r²SCAN+rVV10//rev-vdW-DF2 predicts that cyclo[CCH<sub>2</sub>CH<sub>2</sub>CHCHCHCH<sub>2</sub>CH](ads) + O(ads) → cyclo[CCH<sub>2</sub>CH<sub>2</sub>CCHCH<sub>2</sub>CHCH](ads) + OH(ads) on Ir(100) (remark: the same calculation in rev-vdW-DF2 missed its lab check) has a reaction barrier referenced to the separately adsorbed reactants of 0.84 eV.
rev-vdW-DF2 gives the surface reaction MoO<sub>2</sub>(CH<sub>3</sub>)I* + H* ⟶ MoO<sub>2</sub>I* + CH<sub>4</sub>* on the Mo(111) slab (remark: this method missed its lab check) a reaction barrier referenced to the separately adsorbed reactants of 0.93 eV.
optB88-vdW//rev-vdW-DF2 predicts that the reaction Rh(EtCp)(cod)* + O* → Rh(cyclo[CCH2CH2CHCHCH2CH2CH])(EtCp)* + OH* on Rh(211) (cod: 1,5-cyclooctadiene) (remark: the same calculation in rev-vdW-DF2 missed its lab check; an adsorbate's ring lies on the surface, and has nearly left its metal) has a reaction barrier referenced to the separately adsorbed reactants of 0.87 eV.